Computed values

GaN (gallium(III) nitride), Feᵢ migration, path: the lowest for long-range travel within one plane, charge +1 | DFT-r2SCAN (remark: a rival form or path lies close; not checked against measurements) | pressure derivative of the migration barrier, dE_m/dP 2.0 Å³
zinc-blende GaAs [F-43m], Be migration by the interstitial mechanism, path: the lowest for long-range travel, charge +2 | DFT-PBEsol (remark: the same calculation in r2SCAN missed its lab check) | pressure derivative of the migration barrier, dE_m/dP -1.4 Å³ | lowest slope of migration energy vs. tensile biaxial strain in the (001) plane among hop orientations -1 meV/% | highest slope of migration energy vs. tensile biaxial strain in the (001) plane among hop orientations 11 meV/% | (∂Em/∂ε)_min over orientations, uniaxial stress along [110], tension positive -13 meV/% | maximum strain derivative of the migration barrier over orientations, uniaxial stress along [110] (tensile strain positive) 15 meV/%
BN (boron nitride) [F-43m, #216], Sbᵢ migration, path: the lowest for long-range travel, charge -1 | DFT-HSE06 (remark: a rival form or path lies close; not checked against measurements) | pressure derivative of the migration barrier, dE_m/dP 5.5 Å³ | lowest slope of migration energy vs. tensile biaxial strain in the (001) plane among hop orientations -446 meV/% | highest slope of migration energy vs. tensile biaxial strain in the (001) plane among hop orientations 1 meV/% | (∂Em/∂ε)_min over orientations, uniaxial stress along [110], tension positive -255 meV/% | maximum strain derivative of the migration barrier over orientations, uniaxial stress along [110] (tensile strain positive) 102 meV/%
alpha-tantalum metal, zirconium–vacancy pair moving on the tantalum sublattice, path: the lowest for long-range travel | RPBE (remark: the same calculation in PBEsol missed its lab check) | pressure derivative of the migration barrier, dE_m/dP 0.7 Å³ | lowest slope of migration energy vs. tensile biaxial strain in the (110) plane among hop orientations -29 meV/% | highest slope of migration energy vs. tensile biaxial strain in the (110) plane among hop orientations 29 meV/% | (∂Em/∂ε)_min over orientations, uniaxial stress along [100], tension positive -7 meV/% | maximum strain derivative of the migration barrier over orientations, uniaxial stress along [100] (tensile strain positive) 9 meV/%
Ag (elemental silver), indium–vacancy pair moving on the silver sublattice, path: the lowest for long-range travel | DFT-PBEsol (remark: a rival form or path lies close; this method missed its lab check) | pressure derivative of the migration barrier, dE_m/dP 2.9 Å³ | lowest slope of migration energy vs. tensile biaxial strain in the (111) plane among hop orientations -29 meV/% | highest slope of migration energy vs. tensile biaxial strain in the (111) plane among hop orientations -18 meV/% | (∂Em/∂ε)_min over orientations, uniaxial stress along [100], tension positive -58 meV/% | maximum strain derivative of the migration barrier over orientations, uniaxial stress along [100] (tensile strain positive) 25 meV/%
cubic zirconium mononitride, silver–vacancy pair moving on the zirconium sublattice, path: the lowest for long-range travel | RPBE (remark: a rival form or path lies close; not checked against measurements) | pressure derivative of the migration barrier, dE_m/dP 7.4 Å³ | lowest slope of migration energy vs. tensile biaxial strain in the (001) plane among hop orientations -188 meV/% | highest slope of migration energy vs. tensile biaxial strain in the (001) plane among hop orientations -164 meV/% | (∂Em/∂ε)_min over orientations, uniaxial stress along [100], tension positive -77 meV/% | maximum strain derivative of the migration barrier over orientations, uniaxial stress along [100] (tensile strain positive) -58 meV/%
rhombohedral LaAlO3 [R-3c], Cr migration by the interstitial mechanism, path: the lowest for long-range travel, charge +2 | DFT-r2SCAN (remark: rough, as the host's stress is far from linear; a rival form or path lies close; not checked against measurements) | pressure derivative of the migration barrier, dE_m/dP 5.1 Å³
wurtzite beryllia, gallium–vacancy pair moving on the beryllium sublattice, path: the lowest for long-range travel within one plane, charge -1 | DFT-HSE06 (remark: a rival form or path lies close; not checked against measurements) | pressure derivative of the migration barrier, dE_m/dP 2.6 Å³ | dE_m/dε for in-plane biaxial strain, (001) plane (ε > 0 in tension) 19 meV/% | (∂Em/∂ε)_min over orientations, uniaxial stress along [100], tension positive 0 meV/% | maximum strain derivative of the migration barrier over orientations, uniaxial stress along [100] (tensile strain positive) 16 meV/%